{"compound": "amorphous In-Ga-Zn oxide (In:Ga:Zn = 1:3:6)", "system": "metal with a share of the trapped electrons at interstitial H (charge -1; with two electrons trapped on metals)", "method": "LAK ΔSCF on r2SCAN geometries", "remark": "not checked against measurements; a learned potential made the glass; some sites may ionize in a larger cell; some sites include a lasting rearrangement of the glass; most sites are probably less stable than at charge +1", "dispersion (1 s.d.) of indium 3d core-level shifts among the 11 such sites occupied by indium [eV]": 0.27, "dispersion (1 s.d.) of zinc 2p core-level shifts among the 10 such sites occupied by zinc [eV]": 0.48}
{"compound": "amorphous phase of In-Ga-Zn-O with 2:1:2 cation stoichiometry", "system": "O atom (bonded to 3 In and 1 Zn; 3.06 Å from the defect) at an O vacancy holding two H (charge 0; as two H on metals; the missing O was bonded to 2 In and 2 Zn; nearest metals In at 2.2 Å, In at 2.2 Å, Zn at 2.6 Å, Zn at 3.1 Å and In at 3.7 Å)", "method": "DFT (r2SCAN)", "remark": "such values missed their lab check; a learned potential made the glass", "electric quadrupole coupling constant C_Q of the O-17 nucleus [MHz]": -1.73, "EFG asymmetry parameter η": 0.56}
{"compound": "fully OH-passivated Si(111) (one group on each first-layer atom)", "system": "band of the O-H stretch of OH bonded to Si (9 modes per cell), A_cell = 1.2 nm²", "method": "DFT (PBEsol)", "remark": "not checked against measurements; an idealized termination; rough, from few k-points", "in-plane IR intensity per cell (x + y) [km/mol]": 560}
{"compound": "one Y atom on a free-standing graphene monolayer with a divacancy and 4 substitutional N at its rim", "method": "rev-vdW-DF2 on r2SCAN+rVV10 geometries", "remark": "the same calculation in r2SCAN+rVV10 missed its lab check", "−ΔE_ads at the most stable site, relative to the free atom [eV]": 8.26, "ΔE_TS for atom permeation, referenced to the gas-phase atom [eV]": -5.90, "ΔE at the most stable site, relative to an adatom on the defect-free sheet [eV]": -6.56, "saddle-point energy for permeation through the sheet, relative to an adatom on the pristine sheet [eV]": -4.21}
{"compound": "ZnInGaO₄", "space_group": "#160", "system": "V_O, ordered structure, O site coordinated by 1 Ga and 3 Zn, +2 charge state, electron-phonon scattering neglected, defect concentration 1×10²⁰ cm⁻³, directionally averaged", "method": "HSE06 (partly with r2SCAN force constants) + T-matrix and Boltzmann transport", "remark": "the same calculation in r2SCAN missed its lab check on dopants that give free carriers; the defect's scattering is probably a little low; the real, disordered material conducts heat much less well; a lower structure may have been missed; this charge state may not be the stable one", "lattice thermal conductivity κ_L at room temperature for a boundary mean free path of 20 nm [W m-1 K-1]": 4.79, "lattice thermal conductivity κ_L at room temperature for a boundary mean free path of 100 nm [W m-1 K-1]": 7.70, "lattice thermal conductivity κ_L at room temperature for a boundary mean free path of 1000 nm [W m-1 K-1]": 12.5}
{"compound": "Y_Hf–V_O pair at the 180° (010) DW in polar o-phase HfO₂ (Pca2_1)", "system": "with tetragonal displacements continuing across the wall and no slip of the polar layers, defect associate of charge +1 occupying (0, 0, 0) and (-0.25, -0.25, 0.25) in reduced coordinates of the nonpolar parent, 3-fold coordinated oxygen site, 53 Å² of wall per associate", "method": "HSE06 on r2SCAN+rVV10 geometries", "remark": "not checked against measurements; uncorrected for its images' field, which can attract the wall", "defect energy offset between the two domains, magnitude [eV]": 0.072}
{"compound": "Ne–S pair (neutral atoms, isolated)", "system": "lowest-energy state found, with respect to the isolated atoms", "method": "scalar-relativistic LDA", "remark": "not checked against measurements", "interaction energy ΔE_int at 2.4 Å [eV]": 0.091, "interaction energy ΔE_int at 2.6 Å [eV]": -0.001, "interaction energy ΔE_int at 2.8 Å [eV]": -0.031}
{"compound": "amorphous Ta₂O₅ film surface with an areal OH density of 4.7/nm²", "system": "tricarbonyl(trimethylenemethane)ruthenium adsorbed on a full inhibitor layer of ethanol (bound by EtOH + OH* → C2H5O* + H2O; 4.7 per nm²), less one molecule per cell,, slab cell with a surface area of 1.27 nm²", "method": "transition-state theory on optB88-vdW//r2SCAN+rVV10", "remark": "not checked against measurements; one patch of a glass that a learned potential made; the slab has a lower form; with estimated vibrations", "E_a(molecular desorption, 250 °C) in the Arrhenius rate law [eV]": 0.69, "decadic logarithm of the molecular desorption rate constant in s⁻¹ at 150 °C": 9.3, "decadic logarithm of the molecular desorption rate constant in s⁻¹ at 250 °C": 10.9, "decadic logarithm of the molecular desorption rate constant in s⁻¹ at 350 °C": 12.0}